Calculated properties

compound & space group & functional & result \\
\hline
orthorhombic Ca$_{4}$InSn$_{3}$ & No. 25 & r2SCAN & permittivity at 633 nm (ε1) 9.5; permittivity at 633 nm (ε2) 14 \\
monoclinic PdPtCu$_{3}$ & No. 12 & r2SCAN & nearest neighbours (Cu–Cu) 2.49 Å; nearest neighbours (Pd–Cu) 2.57 Å; nearest neighbours (Pt–Cu) 2.61 Å \\
FrCrMo2O8 & P-3m1 & r²SCAN+U & mean spins with what they induce (Cr) 3 μB \\
orthorhombic Gd$_{2}$NpN$_{4}$ & No. 55 & r²SCAN shifted to the HSE06 gap & refractive index at long wavelengths 2.75; electronic permittivity 7.59; refractive index at 589 nm 2.93; birefringence at long wavelengths 0.054; birefringence at 589 nm 0.047; onset of direct absorption at 1 per μm 3.01 eV \\